{"formula": "potassium metaphosphate", "sg": "R3m", "xc": "PBE0@PBE", "calculated direct band gap [eV]": 6.147}
{"formula": "SrGaSn3", "sg": "I4mm", "xc": "rev-vdW-DF2", "remark": "doubtful: this method may have relaxed the cell to another structure than the given one", "enthalpy of formation [eV/atom]": -0.27}
{"formula": "Bi3SbO2Te4", "sg": "Cm", "xc": "r2SCAN+D3(BJ)-ATM", "remark": "doubtful", "average high-frequency dielectric constant": 15.56, "long-wavelength refractive index n_∞ averaged over polarisation directions": 3.945}
{"formula": "silver zinc phosphate", "sg": "I-4", "xc": "AFQMC", "E_coh per atom [eV/atom]": 4.503}
{"formula": "Ga2AsSb", "sg": "Cm", "experiment": "GaAs0.5Sb0.5 (alloy, F-43m): band gap 0.81 eV", "xc": "CAM-B3LYP", "calculated bandgap energy [eV]": 2.99}
{"formula": "MgIn2Se4", "sg": "I-4", "xc": "PET-MAD-S 1.6 (machine-learned potential)", "mean atomic volume [Å³ per atom]": 28.8}
{"formula": "bismuth oxysulphide", "sg": "P-3m1", "xc": "DFT (r2SCAN)", "remark": "without LO-TO splitting", "ω_max(Γ) [cm-1]": 389}
{"formula": "B19′ NiTi", "case": "+2% strain along the [100] axis, no transverse cell relaxation", "xc": "DFT (r2SCAN)", "minimum optical phonon frequency ω_min at the Γ point (imaginary modes negative) [cm-1]": 152.0}
{"formula": "YTi2Rh3", "sg": "P4/mmm", "xc": "MS-B86bl", "remark": "doubtful", "electronic DOS in a window of about ±0.2 eV centered on the Fermi energy [states/eV per atom]": 0.618}
{"formula": "MnCoGa", "sg": "I4mm", "xc": "hybrid DFT (HSE06)", "electronic DOS in a window of about ±0.2 eV centered on the Fermi energy [states/eV per atom]": 0.223, "DOS spin polarization near E_F [%]": -5.69, "largest local magnetic moment (spin contribution) [μB]": 3.980}
{"formula": "Ag2Al2SeS3", "sg": "C2", "xc": "r2SCAN+D4", "remark": "doubtful: it includes the strain energy of another functional's geometry", "enthalpy of formation [eV/atom]": -0.89}
{"formula": "Ba6MgZnSe8", "sg": "R32", "xc": "HISS+SOC", "elastic modulus C33 [GPa]": 66.99, "elastic modulus C44 [GPa]": 17.68, "isotropic Poisson ratio (VRH)": 0.267, "isotropic aggregate V_P [km s⁻¹]": 3.680, "polycrystalline transverse sound velocity [km s⁻¹]": 2.074, "elastic-constant Debye temperature T_D [K]": 214.5}
{"formula": "Sr2Li2MgO2Se2", "sg": "I4/mmm", "xc": "DFT (PBEsol)", "low-frequency dielectric constant": 12.8}
{"formula": "Sc2InGa3N6", "sg": "Pm", "xc": "DFT (r2SCAN)", "remark": "doubtful", "harmonic mean of the directional hole effective masses [m_0]": 0.652}
{"formula": "Al3PAs2", "sg": "P3m1", "xc": "DFT (PBEsol)", "CBM effective mass [m_0]": 0.31}
{"formula": "NbW2VC4", "sg": "Cmm2", "xc": "DFT (PBEsol)", "electronic DOS in a window of about ±0.2 eV centered on the Fermi energy [states/eV per atom]": 0.684, "G_VRH [GPa]": 194.5, "VRH-averaged elastic modulus E [GPa]": 490.3, "isotropic Poisson ratio (VRH)": 0.261, "isotropic aggregate V_P [km s⁻¹]": 7.287, "polycrystalline transverse sound velocity [km s⁻¹]": 4.146}